Simulation summary

Task: estimate the r2SCAN+rVV10 result for monoclinic Se3Ti (P2_1/m) (no spin).
Answer: average volume per atom 21.8 Å^3/atom

Q: What does r2SCAN meta-GGA give for rhombohedral B2Be2C (R-3m)?
A: The formation enthalpy is 0.27 eV/atom.

Q: What does anisotropic Eliashberg theory in PBEsol give for rhombohedral Ba2Pt (R-3m)?
A: The Tc (aniso. Eliashberg) is 0.0 K.

Q: What does r2SCAN meta-GGA give for tetragonal KLiTe2Zn (I-4m2)?
A: The net magnetic moment μ is 0.00 Bohr magnetons per atom.

Task: estimate the r2SCAN+rVV10 result for SrSb2S4 (R-3m).
Answer: VB1–VB2 splitting at the VBM 1.44 eV, minimum CB to CB+1 separation ΔE_min around the CBM 0.25 eV, minimum energy spacing between the highest and second-highest valence bands near the band edge 0.41 eV and avg. intralayer hole eff. mass 1.51 m0

Q: What does r2SCAN meta-GGA give for hexagonal HgSnSr (P6_3mc)?
A: The average volume per atom is 29.2 Å^3/atom.

Q: What does r2SCAN meta-GGA give for tetragonal H2NaPd2 (I4/mmm)?
A: The average volume per atom is 10.9 Å^3/atom.

Q: What does r2SCAN meta-GGA give for rhombohedral KO7P2Sc (R3)?
A: The formation enthalpy is -2.84 eV/atom.

Q: What does r2SCAN meta-GGA give for Sc2OsPt (Fm-3m)?
A: The bulk resistivity at room temperature is 4.8 μΩ·cm.

Measurements on Li2O (Fm-3m) find a bulk modulus of 90 GPa (anti-fluorite).
Task: estimate the r2SCAN meta-GGA result for cubic Li2O (Fm-3m).
Answer: bulk modulus B 87 GPa

Q: What does r2SCAN meta-GGA give for cubic LiO4Tc (Fd-3m)?
A: The theoretical density is 3.49 g/cm^3 and the atomisation energy per atom is 4.94 eV/atom.

Q: What does r2SCAN, of the electrons alone, at long wavelengths give for trigonal BiHfO6Sb (P312)?
A: The refraction index is 2.180 and the double refraction is 0.068.